Simulation summary

Task: estimate the r2SCAN meta-GGA result for the Ag6As5Ba2(101) surface (No. 139) (thickness t = 4.5 Å).
Answer: average DOS within approximately ±0.2 eV of the Fermi level 0.231 states/eV per atom

Q: What does DFT (PBEsol) give for the BaBiY(100) surface (No. 139) (thickness t = 4.9 Å)?
A: The average DOS within approximately ±0.2 eV of the Fermi level is 1.772 states/eV per atom.

Task: estimate the DFT (PBEsol) result for the CoHfIrSc(110) surface (No. 216) (thickness t = 4.5 Å).
Answer: average DOS within approximately ±0.2 eV of the Fermi level 0.813 states/eV per atom and largest single-site spin moment (m_max) 0.000 μ_B

Task: estimate the DFT-LDA result for the Rh2RuZr3(10-10) surface (No. 164) (thickness t = 15.9 Å).
Answer: average DOS within approximately ±0.2 eV of the Fermi level 0.803 states/eV per atom

Q: What does HSE06 hybrid DFT give for a (10-10)-oriented film of As2In2Mg (~10 Å thick, indexed on the ordered crystal's axes, outermost In replaced by Al) (remark: doubtful)?
A: The average DOS within approximately ±0.2 eV of the Fermi level is 0.492 states/eV per atom.

Task: estimate the r²SCAN+SOC result for AuIn2SbSn2 (No. 166).
Answer: average DOS within approximately ±0.2 eV of the Fermi level 0.383 states/eV per atom

Task: estimate the HSE06 hybrid DFT result for the (100) surface of HfTa2Nb2C5 (C2/m) (10.6 Å film).
Answer: average DOS within approximately ±0.2 eV of the Fermi level 0.273 states/eV per atom

Q: What does DFT (PBEsol) give for the (10-10) surface of Sn3BiTe4 (R-3m) (4.0 Å film) (remark: doubtful: the cells may differ in a second way, such as a distortion that only some of them made, so their differences needn't come from the stated change)?
A: The average DOS within approximately ±0.2 eV of the Fermi level is 0.422 states/eV per atom.